DFT results

| formula | system | method | remark | Si–H bond length [Å] | Si-Si bond distance [Å] | Si–F bond length to the adsorbate [Å] |
|---|---|---|---|---|---|---|
| silicon (100) surface (2×1) whose dimers each carry one hydrogen atom and one OH group, with all the groups on the same side of the row | surface Si atom (bonded to H and 2 Si, and to F of the adsorbate; 1.5 Å below the adsorbate-free surface's top heavy atom) beside reacted SF6 (split into F4S (with no bond to the surface) and 2 × F (on Si)), coverage 0.85 per nm² | r²SCAN+rVV10 | other products may be lower | 1.49 | 2.35 | 1.61 |